compound; system; functional; remark; result
gaseous As(NMe2)2; name: bis(dimethylamido)arsenic; G0W0@ωB97X-D3(BJ)//ωB97X-D3(BJ); not checked against measurements; "EB of occupied level 1 (numbered from the HOMO, degenerate levels grouped) 6.6 eV; EB of occupied level 2 (numbered from the HOMO, degenerate levels grouped) 7.9 eV; EB of occupied level 3 (numbered from the HOMO, degenerate levels grouped) 8.4 eV; EB of occupied level 4 (numbered from the HOMO, degenerate levels grouped) 9.2 eV; EB of occupied level 5 (numbered from the HOMO, degenerate levels grouped) 9.9 eV; EB of occupied level 6 (numbered from the HOMO, degenerate levels grouped) 10.6 eV"
gaseous Ga(OMe)3; name: trimethoxogallium; G0W0@ωB97X-D3(BJ)//ωB97X-D3(BJ); -; EB of occupied level 1 (numbered from the HOMO, degenerate levels grouped) 10.5 eV
gaseous Bi(SiH3); name: (silyl)bismuth; G0W0@ωB97X-D3(BJ)//ωB97X-D3(BJ); not checked against measurements; "EB of occupied level 1 (numbered from the HOMO, degenerate levels grouped) 8.4 eV; EB of occupied level 2 (numbered from the HOMO, degenerate levels grouped) 9.2 eV; EB of occupied level 3 (numbered from the HOMO, degenerate levels grouped) 9.7 eV; EB of occupied level 4 (numbered from the HOMO, degenerate levels grouped) 12.5 eV; EB of occupied level 5 (numbered from the HOMO, degenerate levels grouped) 16.3 eV; EB of occupied level 6 (numbered from the HOMO, degenerate levels grouped) 17.1 eV"
gaseous Sn(NHMe)(NEtMe); name: (ethylmethylamido)(methylamido)tin; G0W0@ωB97X-D3(BJ)//ωB97X-D3(BJ); -; EB of occupied level 1 (numbered from the HOMO, degenerate levels grouped) 7.9 eV
gaseous Cu(nacnac)(CO); name: carbonyl(N,N'-dimethyl-2,4-pentanediiminato)copper; G0W0@ωB97X-D3(BJ)//ωB97X-D3(BJ); not checked against measurements; "EB of occupied level 1 (numbered from the HOMO, degenerate levels grouped) 6.9 eV; EB of occupied level 2 (numbered from the HOMO, degenerate levels grouped) 7.9 eV; EB of occupied level 3 (numbered from the HOMO, degenerate levels grouped) 9.0 eV; EB of occupied level 4 (numbered from the HOMO, degenerate levels grouped) 9.1 eV; EB of occupied level 5 (numbered from the HOMO, degenerate levels grouped) 9.4 eV; EB of occupied level 6 (numbered from the HOMO, degenerate levels grouped) 9.8 eV"
gaseous Al(tBu); name: (tert-butyl)aluminium; G0W0@ωB97X-D3(BJ)//ωB97X-D3(BJ); -; EB of occupied level 1 (numbered from the HOMO, degenerate levels grouped) 7.4 eV
gaseous TiCl(NH2); name: amidochlorotitanium; G0W0@ωB97X-D3(BJ)//ωB97X-D3(BJ); not checked against measurements; "EB of occupied level 1 (numbered from the HOMO, degenerate levels grouped) 7.4 eV; EB of occupied level 2 (numbered from the HOMO, degenerate levels grouped) 8.4 eV; EB of occupied level 3 (numbered from the HOMO, degenerate levels grouped) 9.9 eV; EB of occupied level 4 (numbered from the HOMO, degenerate levels grouped) 11.2 eV; EB of occupied level 5 (numbered from the HOMO, degenerate levels grouped) 11.8 eV; EB of occupied level 6 (numbered from the HOMO, degenerate levels grouped) 13.3 eV"
gaseous Ga(allyl)2; name: bis(allyl)gallium; G0W0@ωB97X-D3(BJ)//ωB97X-D3(BJ); not checked against measurements; "EB of occupied level 1 (numbered from the HOMO, degenerate levels grouped) 6.9 eV; EB of occupied level 2 (numbered from the HOMO, degenerate levels grouped) 8.3 eV; EB of occupied level 3 (numbered from the HOMO, degenerate levels grouped) 8.7 eV; EB of occupied level 4 (numbered from the HOMO, degenerate levels grouped) 9.4 eV; EB of occupied level 5 (numbered from the HOMO, degenerate levels grouped) 9.8 eV; EB of occupied level 6 (numbered from the HOMO, degenerate levels grouped) 11.1 eV"
gaseous WCl6; name: tungsten hexachloride; G0W0@ωB97X-D3(BJ)//ωB97X-D3(BJ); not checked against measurements; "EB of occupied level 1 (numbered from the HOMO, degenerate levels grouped) 11.2 eV; EB of occupied level 2 (numbered from the HOMO, degenerate levels grouped) 11.9 eV; EB of occupied level 3 (numbered from the HOMO, degenerate levels grouped) 13.6 eV; EB of occupied level 4 (numbered from the HOMO, degenerate levels grouped) 14.5 eV; EB of occupied level 5 (numbered from the HOMO, degenerate levels grouped) 15.3 eV; EB of occupied level 6 (numbered from the HOMO, degenerate levels grouped) 15.5 eV"
gaseous CdH; name: cadmium monohydride; G0W0@ωB97X-D3(BJ)//ωB97X-D3(BJ); not checked against measurements; "EB of occupied level 1 (numbered from the HOMO, degenerate levels grouped) 7.5 eV; EB of occupied level 2 (numbered from the HOMO, degenerate levels grouped) 10.5 eV; EB of occupied level 3 (numbered from the HOMO, degenerate levels grouped) 11.5 eV; EB of occupied level 4 (numbered from the HOMO, degenerate levels grouped) 18.0 eV"
gaseous Ge(tBu)Cl3; name: (tert-butyl)trichlorogermane; G0W0@ωB97X-D3(BJ)//ωB97X-D3(BJ); -; "EB of occupied level 1 (numbered from the HOMO, degenerate levels grouped) 10.7 eV; EB of occupied level 2 (numbered from the HOMO, degenerate levels grouped) 11.7 eV; EB of occupied level 3 (numbered from the HOMO, degenerate levels grouped) 12.3 eV; EB of occupied level 4 (numbered from the HOMO, degenerate levels grouped) 12.6 eV; EB of occupied level 5 (numbered from the HOMO, degenerate levels grouped) 12.9 eV; EB of occupied level 6 (numbered from the HOMO, degenerate levels grouped) 13.8 eV"
gaseous GeH3Et; name: ethylgermane; G0W0@ωB97X-D3(BJ)//ωB97X-D3(BJ); -; "EB of occupied level 1 (numbered from the HOMO, degenerate levels grouped) 10.8 eV; EB of occupied level 2 (numbered from the HOMO, degenerate levels grouped) 12.0 eV; EB of occupied level 3 (numbered from the HOMO, degenerate levels grouped) 13.0 eV; EB of occupied level 4 (numbered from the HOMO, degenerate levels grouped) 13.4 eV; EB of occupied level 5 (numbered from the HOMO, degenerate levels grouped) 14.8 eV; EB of occupied level 6 (numbered from the HOMO, degenerate levels grouped) 15.6 eV"